{"formula": "triclinic AgCr2O6", "sg": "P-1, No. 2", "xc": "DFT-HSE06", "calculated energy band gap [eV]": 1.77}